Calculated properties

Within ωB97M-V//ωB97X-D3(BJ) (ωB97X-V for some structures), the gas-phase oxidative addition Ru(PhEt) + Si2H6 → Ru(PhEt)(SiH3)2 (PhEt: ethylbenzene) (remark: this method missed its lab check on transition metals' reaction enthalpies; a species has a lower, rearranged form; the bond is only partly broken in the product; a species is a high-lying triplet, not what would really form) is found to have an enthalpy of reaction at 298 K of -167.3 kJ mol⁻¹, a ΔG of reaction at 100 °C and 1 bar of -105.6 kJ mol⁻¹, a ΔG of reaction at 200 °C and 1 bar of -88.5 kJ mol⁻¹, a ΔG of reaction at 300 °C and 1 bar of -71.4 kJ mol⁻¹ and a ΔG of reaction at 400 °C and 1 bar of -54.4 kJ mol⁻¹.
SiH(CH3)2 on the (111) surface of platinum was studied in RPBE//rev-vdW-DF2 (remark: the same calculation in rev-vdW-DF2 missed its lab check; some starts fell apart, so it may be short-lived), where its formation energy (gas-phase references: CH4, SiH4, H2) equals 0.00 eV.
Within RPBE//rev-vdW-DF2, Co/Si-terminated CoSi(100) with adsorbed NO (remark: the same calculation in rev-vdW-DF2 missed its lab check) is found to have an adsorption energy (negative values indicate binding) of -2.09 eV and a formation energy (gas-phase references: NH3, H2O, H2) of 2.01 eV.
Within DD-RSH-CAM, a Pt_Al center in ordered Ga0.125Al0.875N [Cm, No. 8] (ordered alloy, Wyckoff position 2a, coordinated by 4 N at an average distance of 1.90 Å) is found to have an emission FWHM at 300 K for hole capture in charge state -1 of 0.56 eV.
The (V_Si + V_O) complex in alpha-quartz SiO2 (q = 0) was studied in DFT-r2SCAN (remark: the pair came apart as it relaxed), where its Q_Si (Bader, single atom at r = 3.9 Å from the defect centre) equals 3.21 e, its Q_Si (Bader, single atom at r = 4.2 Å from the defect centre) equals 3.22 e, its Q_O (Bader, single atom at r = 5.0 Å from the defect centre) equals -1.61 e, its q_Bader(O) averaged over 2 atoms 5.1 Å from the defect center equals -1.61 e, its Q_Si (Bader, single atom at r = 5.4 Å from the defect centre) equals 3.23 e and its Q_Si (Bader, single atom at r = 5.7 Å from the defect centre) equals 3.24 e.
Within PBEsol + non-self-consistent spin-orbit coupling on rescaled r2SCAN geometries, a self-supporting film (orientation (110), thickness 0.84 nm) of RuAl [Pm-3m, No. 221] (at 300 K, for charge transport in the [1-10] direction in a slab of 4 atomic planes) (remark: not checked against measurements; functionals differ widely on its moments) is found to have a ballistic conductance per unit width G/W of 8.79 G₀/nm, a ballistic Landauer conductance per cross-sectional area G/A of 0.809 ×10¹⁵ S/m², a conductance per unit cross section relative to bulk in the ballistic limit of 0.605 and a CRTA conductivity divided by the bulk value at identical τ of 0.466.
Within DFT-PBEsol, vacancy-compensated Al-doped Pca2₁ ZrO2, Al on 6.25% of cation sites and vacancies on 1.56% of O sites ((111)-oriented film, ε = -1% (biaxial), one Zr30Al2O63 special quasirandom structure, monodomain, x1 along the long cell axis, x3 along P referenced to fluorite) (remark: not checked against measurements; functionals disagree widely) is found to have a piezoelectric coefficient e33 of -2.71 C m⁻².
Within TASK, a Si vacancy near the interface of SiO2 on 4H-SiC(11-20) (at a depth of 6.8 Å in the 4H-SiC from interface 2, site bound to 4 C) (remark: one site in one model; the defect moves or rebonds away from this site; the same calculation in HSE06 missed its lab check) is found to have a (+2/+1) charge transition level above the VBM of 4H-SiC of 1.08 eV, a (+1/0) charge transition level above the VBM of 4H-SiC of 1.85 eV and a (0/-1) charge transition level above the VBM of 4H-SiC of 0.94 eV.
An In atom (bonded to 5 O; 3.63 Å from the defect) at interstitial H (charge +1; as a hydroxyl; nearest metals Zn at 2.5 Å, In at 2.6 Å, In at 2.6 Å, In at 2.7 Å and Ga at 2.9 Å) in amorphous InGaZnO4 with a low mass density of 5.53 g cm⁻³ was studied in LAK on r2SCAN geometries (remark: such values missed their lab check, which had only other elements; a learned potential made the glass), where its C_Q(¹¹⁵In) equals -116 MHz.
MnP-type NiSi [Pnma] was studied in RPBE + Boltzmann transport (remark: the same calculation in r2SCAN missed its lab check), where its a-axis phonon-limited resistivity at 295 K equals 9.46 μΩ·cm, its b-axis phonon-limited resistivity at 295 K equals 10.7 μΩ·cm, its electron-phonon resistivity at 295 K along [001] equals 10.6 μΩ·cm and its direction-averaged phonon-limited resistivity at 295 K equals 10.2 μΩ·cm.
Within ωB97X-D3(BJ), gaseous TiI2⁻ (quartet, anion of: titanium diiodide) (remark: a ground state's spin is unsure) is found to have a vibrational zero-point energy of 0.029 eV.
SiH4 adsorbed on Mo/Si-terminated tetragonal MoSi2(110) was studied in optB88-vdW//rev-vdW-DF2 (remark: the same calculation in rev-vdW-DF2 missed its lab check), where its adsorption energy (negative values indicate binding) equals -1.13 eV.
L12 LaTl3 [Pm-3m, No. 221] (at the r2SCAN equilibrium geometry) was studied in DFT-r2SCAN, where its v_F (Fermi-surface average) equals 8.62 ×10⁵ m/s.
Within rev-vdW-DF2, the transfer of the acetylacetonate ligand from adsorbed Al(CH3CH(CH2)CH3)2(acac) to the Al/Ni-terminated NiAl(110) surface to leave adsorbed Al(CH3CH(CH2)CH3)2 (acac: acetylacetonate) (remark: this method puts whole depositions too far uphill) is found to have a reaction energy with each species adsorbed separately of 0.37 eV.
the gas-phase reaction Rh(Me-amd)(CO)2 + NH3 → Rh(NH2)(CO)2 + HMe-amd (Me-amd: N,N'-dimethylacetamidinato) was studied in ωB97M-V//PBE0-D3(BJ) (remark: not checked against measurements), where its reaction enthalpy at 298 K equals 132.6 kJ mol⁻¹, its free energy change ΔG for the reaction at 298 K, 1 bar equals 123 kJ mol⁻¹, its free energy change ΔG for the reaction at 500 K, 1 bar equals 113 kJ mol⁻¹ and its free energy change ΔG for the reaction at 700 K, 1 bar equals 104 kJ mol⁻¹.
A V_Al center in wurtzite AlN (most stable geometry for each charge state) was studied in DFT-r2SCAN (remark: not checked against measurements), where its Ω_rel for q = -3 with E_F at the valence-band maximum equals 6.6 Å³, its relaxation volume in charge state -3 with the Fermi level at the conduction band minimum equals -13.6 Å³, its dΔE_f/dε for (001) in-plane biaxial strain (positive in tension), q = -3, ε_F = 0 at the VBM equals -515 meV/% and its strain coefficient of the formation energy for uniaxial stress along [100], tension positive, charge state q = -3, E_F = VBM equals -184 meV/%.
an isolated pair of neutral Nb and Mo atoms (lowest electronic state found, relative to the separate atoms) was studied in scalar-relativistic PBE0 (remark: not checked against measurements), where its E_int at R = 1.3 Å equals 34.20 eV, its E_int at R = 1.4 Å equals 17.68 eV, its E_int at R = 1.5 Å equals 7.780 eV, its E_int at R = 1.6 Å equals 2.136 eV, its E_int at R = 1.8 Å equals -2.014 eV and its E_int at R = 2 Å equals -2.800 eV.
Within transition-state theory on HSE06-D3(BJ)//r2SCAN+rVV10, the reaction Mo(CO)6 → Mo(CO)5* + CO at a full inhibitor layer of pivalic acid (bound by tBuCOOH + OH* → C5H9O2* + H2O; 3.6 per nm²), less one molecule per cell, on amorphous Al2O3 with 7.2 OH per 100 Å² of surface (cell footprint 1.11 nm², gas pressure set to 10 Pa) (remark: not checked against measurements; one patch of a glass that a learned potential made; the slab has a lower form; with estimated vibrations) is found to have a log10 of the net rate per site in s⁻¹ at 150 °C, ignoring competing reactions of -20.5, a log10 of the net rate per site in s⁻¹ at 250 °C, ignoring competing reactions of -16.6 and a log10 of the net rate per site in s⁻¹ at 350 °C, ignoring competing reactions of -14.0.
the gas-phase dissociative ionization e⁻ + V(OMe)4 → V(OMe)3⁺ + OCH3 + 2 e⁻ was studied in r2SCAN-D4//ωB97X-D3(BJ) (remark: not checked against measurements), where its thermochemical threshold at 0 K equals 9.92 eV.
Within HSE06 on r2SCAN geometries, a Zn atom (neighbours O at 1.92, 1.95 and 1.99 Å; H at 1.71 Å; nearest metal In at 3.21 Å; 1.71 Å from the defect) at interstitial H (charge -1; as H on metal; nearest metals Zn at 1.7 Å, In at 1.9 Å, In at 2.9 Å, Zn at 3.1 Å and In at 3.5 Å) in amorphous phase of In-Ga-Zn-O with 5:1:3 cation stoichiometry (remark: such values missed their lab check; a learned potential made the glass; usually not the lowest form at this charge; includes a lasting rearrangement of the glass) is found to have a QCC C_Q for Zn-67 of -13.6 MHz and an EFG tensor asymmetry of 0.76.
Within harmonic transition-state theory on r2SCAN+rVV10//rev-vdW-DF2, the TiCl4* + H* → TiCl3* + HCl* step on the (100) surface of TiN with mixed N/Ti termination (remark: the same calculation in rev-vdW-DF2 missed its lab check on barriers; the saddle is only one stage's, and another may be higher; freeing the products takes more than this barrier; DFT didn't follow the whole path; a reactant or product has no intact minimum) is found to have a log10 of the forward rate constant in s⁻¹ at 200 °C, per site at unit coverages of -10.8, a log10 of the forward rate constant in s⁻¹ at 300 °C, per site at unit coverages of -6.4 and a log10 of the forward rate constant in s⁻¹ at 400 °C, per site at unit coverages of -3.4.
rock salt Al0.83Sc0.17N with Y on 8.33% of the cation sites (stress-free, one quasi-random Al36Sc8Y4N48 cell) was studied in HSE06 on r2SCAN+rVV10 geometries (remark: the same calculation in r2SCAN+rVV10 missed its lab check), where its ΔE vs. wurtzite (B4) equals 231.6 meV per formula unit.
Within transition-state theory on PBE0-D3(BJ), the gas-phase reaction W(NMe2)6 + NH3 → W(NH2)(NMe2)5 + HNMe2 (remark: not checked against measurements; the barrier from the reactants' complex may be much higher) is found to have a lg(k′/s⁻¹) at 200 °C and 100 Pa coreactant partial pressure, pseudo-first-order of -26.1, a lg(k′/s⁻¹) at 300 °C and 100 Pa coreactant partial pressure, pseudo-first-order of -21.3 and a lg(k′/s⁻¹) at 400 °C and 100 Pa coreactant partial pressure, pseudo-first-order of -17.8.
Within DFT-HSE06, O-vacancy defect near the interface of an amorphous SiO2 film on amorphous InGaZnO4 (model #2) (d_int = 1.8 Å (in a-SiO2, from interface #2)) (remark: one site in one model; shallow levels aren't counted) is found to have a charge state stable throughout the band gap of amorphous InGaZnO4 of 2 e.
A surface Ru atom (bonded to 9 Ru, and to C and Si of the adsorbate; 0.1 Å above the adsorbate-free surface's top heavy atom) beside reacted SiMe3Cl (split into C3H9Si (on Ru) and Cl (on Ru)) on bare Ru(0001) (coverage 0.99 per nm²) was studied in PBEsol ΔSCF on r2SCAN+rVV10 geometries (remark: its lab check passed, but had no case like this; other products may be lower), where its Ru 3d5/2 core-electron binding energy (CEBE) from E_F on a scale anchored to one measured line equals 279.77 eV and its Ru 3d5/2 relative binding energy (substrate line set to zero) equals -0.23 eV.
Ti-doped t-HfO2 (P42/nmc, 6.25% Ti on cation sites) (coherent with the (111) plane of the polar phase at -1% biaxial strain, in its own most stable orientation, one SQS supercell (Hf30Ti2O64)) was studied in r2SCAN+rVV10 (remark: not checked against measurements; the tetragonal cell is distorted, and is tetragonal only on average), where its min(a_pc, b_pc, c_pc) equals 5.051 Å, its intermediate pseudocubic lattice parameter equals 5.052 Å and its maximum pseudocubic lattice parameter equals 5.192 Å.
Within r2SCAN ΔSCF on r2SCAN+rVV10 geometries, an O atom (bonded to C, and to Cu of the surface) of intact adsorbed benzaldehyde on pristine Cu(111) (adsorbate coverage of 1.14 per nm²) (remark: not checked against measurements) is found to have a core-level O 1s binding-energy shift (relative to O bonded to C in gaseous benzaldehyde, after adding the adsorbate-free surface's work function) of -2.26 eV, an initial-state part of the O 1s shift (relative to O bonded to C in gaseous benzaldehyde, after adding the adsorbate-free surface's work function) of 0.96 eV and a final-state (screening) part of the O 1s shift (relative to O bonded to C in gaseous benzaldehyde, after adding the adsorbate-free surface's work function) of -3.22 eV.
a vacuum-separated HfO2 (101) slab containing 6 cation planes and constructed from the tetragonal structure (space group P42/nmc) (Miller indices based on a 3.6 × 3.6 × 5.2 Å unit cell, unpassivated, 1 Be_Hf + 1 V_O per 45 Å² cell, Be in the first subsurface cation layer) was studied in r2SCAN on r2SCAN+rVV10 geometries (remark: the same calculation in r2SCAN+rVV10 missed its lab check; the doped film is only metastable; the doped film is only metastable with the dopants in the middle), where its segregation energy from the film's middle (negative if favorable) equals -1.568 eV per Be.
Within rev-vdW-DF2, NH3 adsorbed on Mo(110) precovered with 1.7 C6H6 per nm² (1.75 nm² cell) (remark: this method missed its lab check on clean surfaces) is found to have an adsorption energy (negative values indicate binding) of -0.86 eV.
The band of the Si-C stretch of CH3 bonded to Si (mixed with the motion of the slab's own bonds; 9 modes per cell) on CH3–Si(111) with one CH3 on every atop site (cell area 1.2 nm²) was studied in rev-vdW-DF2 (remark: not checked against measurements), where its I_IR per cell (E ⊥ surface) equals 22 km/mol.
RuO2(a) → RuO(a) + O(a) on the (110) face of CsCl-prototype RuSi terminated by both Ru and Si was studied in harmonic transition-state theory on r2SCAN+rVV10//rev-vdW-DF2 (remark: the same calculation in rev-vdW-DF2 missed its lab check on barriers; the surface itself rearranges; the barrier may be too low, as DFT didn't follow the whole path; the barrier may be far too high, as the path may not begin at the reactant's lowest pose), where its log₁₀ of the forward rate constant k_f (s⁻¹) at 200 °C equals 1.3, its log₁₀ of the forward rate constant k_f (s⁻¹) at 300 °C equals 3.4 and its log₁₀ of the forward rate constant k_f (s⁻¹) at 400 °C equals 4.9.
Within r2SCAN+rVV10, the reaction H* + H* → H2(g) (recombinative desorption) at the two atoms of one dimer (Ge-H and Ge-H) on H-covered Si(001)-2×1, with its top three layers of Ge (2.36 nm² cell) (remark: other bonds change too; the surface rearranged as it relaxed) is found to have a ΔZPE‡ of -0.12 eV and a ZPE correction to the reaction energy, with separated products as the final state of -0.14 eV.